Calculated properties

compound & system & theory & remark & tensile (+) or compressive (−) surface stress along the cell's 5.06 Å axis [N/m] & surface stress f_⊥ (perpendicular to the 5.06 Å cell edge, positive for tension) [N/m] & surface shear stress magnitude along the 5.06 Å cell vector [N/m] \\
\hline
free-standing (112) slab of tetragonal (P42/nmc) Hf0.5Zr0.5O2 with 8 cation layers & indices defined for lattice constants 3.6, 3.6, 5.2 Å, hafnium and zirconium occupying alternate planes, double-sided adsorption with 2 H2O per side in a 37 Å² cell & r²SCAN+rVV10 & not checked against measurements; it may have no barrier to the lower form; only metastable & -1.53 & 3.08 & 0.02 \\